First-principles data

| crystal | space group | case | method | result |
|---|---|---|---|---|
| cubic Ba2CeRuO6 | #225 | - | DFT-LDA | total magnetic moment per atom 0.18 Bohr magnetons per atom |
| SbNS2Cl6 | Immm | at 1 GPa | r2SCAN+D3(BJ) | calculated minimum direct energy gap 1.726 eV |
| alpha-Bi2SeO5 | - | +1.6% axial strain in the [001] direction | HSE06+D3(BJ) | calculated minimum direct energy gap 4.145 eV |
| monoclinic In2Ti2O7 | #12 | - | SevenNet-0 (machine-learned potential) | average volume per atom 14.2 A^3/atom |
| monoclinic LuWO4 | #13 | (010) biaxial strain, ε = +0.8% | BEEF-vdW | average volume per atom 12.5 A^3/atom |
| Pb2SSe | R-3m | - | SCAN+rVV10 | ΔHf -0.59 eV/atom |
| monoclinic Rb4HIBr2 | #10 | - | optB88-vdW | ΔHf -1.65 eV/atom |
| triclinic TaTiW8 | #2 | - | GGA-PBEsol | average volume per atom 15.8 A^3/atom |